Simulation summary

We ran r²SCAN on the Ti<sub>i</sub> defect in GaAl<sub>7</sub>N<sub>8</sub> (Cm) (ordered alloy) (remark: this charge state isn't settled) and found that its Bader charge of the Ti atom (defect charge +1) is 1.26 e. We ran r2SCAN on HSE06 geometries on the As<sub>O</sub> defect in monoclinic hafnium oxide (charge 0, spin 1/2, on the O site with 3 Hf at a mean 2.08 Å, about C1 symmetry, nucleus: Hf with 6 O at 2.02 to 2.24 Å and 1 As at 2.79 Å, 2.79 Å from the atom with the most spin) (remark: this charge is never the stable one) and found that its net spin on the atom (in its Voronoi cell) is 0.039 electrons. When an extra Cu atom in amorphous Hf2Si2O5N2 (charge 0, mean over cells) is calculated with r²SCAN (remark: a learned potential made the glass; charge or spin leaves the guest in some cells), the Bader charge of Cu (at the transition state of migration) is 0.58 e, the net spin moment (at the transition state of migration) is 1 μB, the distance from Cu to its nearest atom (at the transition state of migration) is 2.09 Å and the strain energy of the glass (at the transition state of migration) is 1.23 eV. When the gas-phase reaction Al(dmap)Cl2 → Al(CH3)Cl2 + CH3N(CH3)CH2CHO (dmap: 1-dimethylamino-2-propoxide) is calculated with PBE0-D3(BJ) (remark: not checked against measurements), the reaction enthalpy at 298 K is 300.9 kJ/mol and the reaction entropy at 298 K and 1 bar is 223 J/(mol K). When CH2C(CH)CH2 adsorbed on Ru(10-11) is calculated with RPBE//rev-vdW-DF2 (remark: the same calculation in rev-vdW-DF2 missed its lab check), the formation energy (against CH4(g) and H2(g)) is 4.29 eV. When gaseous PdMe2⁻ (doublet, anion of: dimethylpalladium) is calculated with ωB97X-D3(BJ), the Pd-C distance (center to ligand) is 2.131 Å and the C-Pd-C angle is 180 degrees. We ran transition-state theory on r2SCAN+rVV10 on the reaction H* + H* → H2(g) (recombinative desorption) at the two atoms of one dimer (Si-H and Si-H) on otherwise clean silicon (001) surface with 2×1 periodicity and a single germanium atom immediately below the reaction site (lateral cell area of 2.36 nm²) (remark: this method missed its lab check on barriers) and found that its log10 of the rate constant of crossing the barrier in s⁻¹ (400 °C) is -4.5, its log10 of the rate constant of crossing the barrier in s⁻¹ (600 °C) is -0.4, its log10 of the rate constant of crossing the barrier in s⁻¹ (800 °C) is 2.2 and its log10 of the rate constant of crossing the barrier in s⁻¹ (1000 °C) is 4.0. When the Co(NO)* ⟶ Co* + NO* dissociation on the Si-terminated (111) facet of CoSi<sub>2</sub> is calculated with optB88-vdW//rev-vdW-DF2 (remark: the same calculation in rev-vdW-DF2 missed its lab check; an earlier saddle may be higher), the activation barrier from the adsorbed reactant is 1.49 eV. We ran PBEsol on the band of the Si-Si stretch of SiH3 bonded to Si (mixed with the motion of the slab's own bonds; 2 modes per cell) at the reacting site after the step Si2H6(g) → SiH3* + SiH3* (at an adatom and the nearest rest atom (bare Si and bare Si)) on clean Si(111)-2×2 with adatoms (A<sub>cell</sub> = 1.5 nm²) (remark: not checked against measurements; the product may have lower forms; less sure, as it couples to atoms that were held; rough, from few k-points) and found that its infrared intensity (per cell, summed over both in-plane directions) is 0.1 km/mol. We ran ωB97M-V/SMD//B3LYP-D4 on the second saddle point on the path by which water, aided by NH<sub>3</sub>, cleaves the Si–O bond of the SiO<sub>2</sub> model compound Si(OSiH<sub>3</sub>)(OH)<sub>2</sub>-OSiH<sub>3</sub> in aqueous solution (3 further explicit waters, etchant at 1 mol/L, associative path; at this point: Si-O breaks) and found that its Si-O Wiberg bond order (bond to the leaving group) is 0.21, its intrinsic atomic orbital charge on the central Si is 1.89 e and its intrinsic atomic orbital charge on the leaving O is -1.05 e. We ran r2SCAN+rVV10 on the reaction [C2H5S]* + Ru(EtCp)2 → EtCp* + [C2H5S]Ru(EtCp) (Ru(EtCp)2 = bis(ethylcyclopentadienyl)ruthenium) at a full inhibitor layer of ethanethiol (bound by EtSH → C2H5S* + ½ H2; 6.1 per nm²) on clean Cu(111) surface (slab cell with a surface area of 1.48 nm²) (remark: not checked against measurements; a higher saddle may lie on the way; a surface atom is drawn up, over an unknown barrier; an inhibitor lifts off the surface, over an unknown barrier; from a constrained structure, not a true saddle) and found that its transition-state energy (relative to the separated reactants) is 3.80 eV and its activation barrier (from the adsorbed state) is 4.29 eV. We ran HSE06 on r2SCAN geometries on a Zn atom (neighbours O at 1.87, 1.94, 2.04 and 2.28 Å; nearest metal Zn at 2.84 Å; 3.22 Å from the defect) at an O vacancy (charge +1; the missing O was bonded to 1 Ga and 2 Zn; nearest metals Ga at 1.5 Å, Zn at 2.1 Å, Zn at 2.2 Å, Ga at 2.9 Å and Ga at 3.2 Å) in amorphous Ga-Zn oxide (Ga:Zn = 1:1) (remark: a learned potential made the glass; this form is never the stable one in HSE06) and found that its net s spin on the atom (in its PAW sphere) is 0.003 electrons, its net p spin on the atom (in its PAW sphere) is 0.002 electrons and its net d spin on the atom (in its PAW sphere) is 0.001 electrons. When a Ga atom (bonded to 4 O; 3.21 Å from the defect) at interstitial H (charge -1; as H on metal; nearest metals Zn at 1.7 Å, In at 1.8 Å, Zn at 2.6 Å, Zn at 3.1 Å and Ga at 3.2 Å) in amorphous In-Ga-Zn oxide (In:Ga:Zn = 5:1:3) is calculated with r²SCAN (remark: such values missed their lab check; a learned potential made the glass; usually not the lowest form at this charge), the quadrupole coupling C_Q of ⁷¹Ga is 12.0 MHz and the field-gradient asymmetry η is 0.23. When an O atom (bonded to H and C, and to Ni of the surface) of intact adsorbed EtCOOH on clean (010)-oriented NiSi surface (Pnma convention, b shorter than a and c) (surface concentration Γ = 0.89 nm⁻²) is calculated with RPBE ΔSCF on r2SCAN+rVV10 geometries (remark: not checked against measurements; the thin slab distorts; the surface is metastable, as it has a lower form; at best metastable, as a reacted form is lower; a bond of the surface opens), the core-level O 1s binding-energy shift (relative to O bonded to H and C in gaseous EtCOOH, after adding the adsorbate-free surface's work function) is -3.01 eV. We ran r2SCAN + T-matrix and Boltzmann transport on vanadium incorporated on the In sublattice in indium gallium zinc oxide (R3m) (modeled as ordered, net charge +2 per defect, ignoring phonon scattering by free carriers, mean over all directions) (remark: this method missed its lab check on dopants that give free carriers; the defect's scattering is probably a little low; the change in the bonds probably reaches beyond the atoms calculated; the real, disordered material conducts heat much less well) and found that its threshold defect concentration (lowering the lattice thermal conductivity at 300 K by 10%) is 2.6e+19 cm⁻³ and its threshold defect concentration (lowering the lattice thermal conductivity at 300 K by 50%) is 5.3e+20 cm⁻³. When a Ga atom (bonded to 4 O at 1.84 to 1.90 Å) (the higher in coupling of 2 such) in amorphous In-Ga-Zn-O (In:Ga:Zn = 3:2:1) (pristine, quenched model 2) is calculated with HSE06 on r2SCAN geometries (remark: such values missed their lab check; a learned potential made the glass), the quadrupole coupling C_Q of ⁷¹Ga is 24.3 MHz. We ran harmonic transition-state theory on RPBE//rev-vdW-DF2 on the reaction CNH2* → NH2* + C* on Si-terminated tetragonal WSi2(112) (remark: the surface itself rearranges) and found that its log10 of the forward rate constant in s⁻¹ (200 °C) is 2.3, its log10 of the forward rate constant in s⁻¹ (300 °C) is 4.1, its log10 of the forward rate constant in s⁻¹ (400 °C) is 5.3 and its log10 of the backward rate constant in s⁻¹ (300 °C, per site at unit coverages) is -1.4. When the reaction CH3CNCH* → CH2CNCH* + H* on Al/Ir-terminated IrAl(110) is calculated with r2SCAN+rVV10//rev-vdW-DF2 (remark: the same calculation in rev-vdW-DF2 missed its lab check), the activation barrier from the adsorbed reactant is 1.06 eV. When CH<sub>3</sub>NH<sub>2</sub>(ads) → CH<sub>3</sub>NH(ads) + H(ads) on the Mo(110) surface is calculated with rev-vdW-DF2 (remark: not checked against measurements), the reaction energy (each species adsorbed separately) is -0.81 eV. We ran CCSD(T)//ωB97X-D3(BJ) on dissociative electron attachment to gas-phase TiF<sub>2</sub>(OH)<sub>2</sub> forming OH⁻ and TiF<sub>2</sub>(OH) (remark: not checked against measurements) and found that its thermochemical threshold energy at 0 K is 2.83 eV. We ran ωB97X-D3(BJ) on gaseous BCl(OH2) (name: aquachloroboron) and found that its B-Cl distance is 1.701 Å, its B-O distance is 3.327 Å and its Cl-B-O angle is 173 degrees. When the reaction O-H* + SiH4 → O-SiH3* + H2 (first ligand exchange) on amorphous SiO2 with 4.1 OH per nm² (1.45 nm² cell) is calculated with r2SCAN+rVV10 (remark: this method missed its lab check on barriers; one patch of a glass that a learned potential made), the activation barrier (from the adsorbed state) is 1.50 eV, the transition-state energy (relative to the separated reactants) is 1.17 eV, the reverse barrier (from the adsorbed products) is 2.03 eV and the overall barrier (largest rise from any state to a later one, desorption included) is 1.50 eV. When ferroelectric t-BaTiO<sub>3</sub>(001) (P4mm) between (001)-oriented platinum plates with no voltage across them (17 cation planes thick, ending in TiO2, fcc Pt strained to fit the film, abrupt single-domain model) is calculated with PBEsol with a finer k-mesh on r2SCAN+rVV10 geometries (remark: the same calculation in r2SCAN+rVV10 missed its lab check; carriers spilled into the film in r2SCAN+rVV10, so barriers and fields reflect a pinned band edge, not the interface; includes any change in the interface's bonding), the change in the electron barrier on polarization switching (pointing away from the electrode minus toward it) is 0.45 eV. We ran r2SCAN+rVV10 on Cl<sub>2</sub>/freestanding 1L-MoS<sub>2</sub> with V_S in the top S plane at a concentration of 1 per 16 sites of that plane (adsorbed as the whole molecule, 0.72 per square nanometre) (remark: at best metastable, as a reacted form is lower in r2SCAN+rVV10) and found that its deformation energy of the surface is 0.00 eV, its deformation energy of the adsorbate is 0.02 eV, its interaction energy of the deformed adsorbate and surface is -0.28 eV, its nonlocal dispersion term of the adsorption energy is -0.13 eV, its zero-point energy change on adsorption is 0.01 eV and its highest harmonic wavenumber of the adsorbate is 456 cm-1. We ran ωB97M-V//ωB97X-D3(BJ) on the gas-phase abstraction Rh(acac)(cod) + H → Rh(cyclo[CH2CH2CHCHCH2CHCHCH])(acac) + H2 (acac: acetylacetonate, cod: 1,5-cyclooctadiene) (remark: this method missed its lab check on activation energies) and found that its activation enthalpy at 298 K (from separated reactants, doublet path) is 16.2 kJ/mol. We ran DD-PBE0 on HSE06 geometries on B<sub>C</sub>-B<sub>C</sub> in 4H-silicon carbide (4H polytype, charge +1, spin 1/2, on the quasi-cubic site of C and the quasi-cubic site of C, about C1 symmetry, nucleus: Si with 2 C at 1.83 to 1.84 Å and 2 B at 1.97 to 1.98 Å, 1.98 Å from the atom with the most spin) (remark: probably depends on the cell's size; the isotropic part lacks core polarization) and found that its isotropic ²⁹Si hyperfine coupling a is 10.4 MHz and its axial ²⁹Si hyperfine coupling b (A∥ = a + 2b) is 2.37 MHz. When the transition state of the gas-phase ligand exchange Ir(acac)(CO)2 + BH3 → IrH(CO)2 + BH2OC(CH3)(CHC(CH3)(O)) (singlet path, step 2 of 2; acac: acetylacetonate) is calculated with ωB97X-D3(BJ), the B-O distance (bond that the reaction forms) is 1.47 Å and the B-O Mayer bond order (bond that the reaction forms) is 0.89. When an O atom (bonded to 2 Ga and 1 Zn at 1.83 to 1.93 Å) in Ga-Zn-O in the amorphous phase (Ga:Zn at. ratio 2:1) (pristine, quenched model 2) is calculated with r2SCAN with semicore states (remark: such values missed their lab check; a learned potential made the glass), the quadrupole coupling C_Q of ¹⁷O is 4.60 MHz. When the isolated neutral Ne–Ga diatomic system (lowest-lying state found, rV(r)/(Z_1Z_2) in atomic units) is calculated with scalar-relativistic r2SCAN (remark: not checked against measurements), the screening function (2.8 Å apart) is 1.7e-05. We ran LDA on rutile TiO2 with 2 Sc for Ti and 1 O vacancy in 8 formula units (lowest arrangement found, (001) film at +2% biaxial strain, space group Imm2, the ideal rutile cell's axes a ≤ b) (remark: not checked against measurements; undoped rutile TiO2 comes out much too soft; includes local shifts around the defects) and found that its mean polar displacement of Ti along a is 0.054 Å, its mean polar displacement of Ti along b is 0.054 Å, its mean polar displacement of Ti along c is 0.000 Å and its ionic polarization from formal charges is 6.7 μC/cm². We ran r2SCAN+rVV10 on one Fe atom on free-standing monolayer 1H-MoS2 with O in place of both S atoms of one column (remark: this method missed its lab check) and found that its energy relative to the free atom (at the transition state for passing through) is 1.23 eV, its energy relative to bulk Fe (at the transition state for passing through) is 6.12 eV and its energy relative to an adatom on the pristine sheet (at the transition state for passing through) is 3.31 eV. When a surface N atom (bonded to 3 Si, and to Hf of the adsorbate; 1.4 Å below the adsorbate-free surface's top heavy atom) beside intact adsorbed HfI4 on Si<sub>3</sub>N<sub>4</sub> (amorphous, 4.3 NH<sub>2</sub> + 4.3 NH per nm²) (surface concentration Γ = 0.86 nm⁻²) is calculated with HSE06 ΔSCF on r2SCAN+rVV10 geometries (remark: its lab check passed, but had no case like this; one small patch, and a learned potential made the glass; the surface is metastable, as it has a lower form; at best metastable, as a reacted form is lower), the core-level N 1s binding energy (from the vacuum level of the adsorbate-free surface, calibrated to one measured line) is 402.15 eV and the core-level N 1s binding-energy shift (relative to the substrate's own line) is 1.08 eV.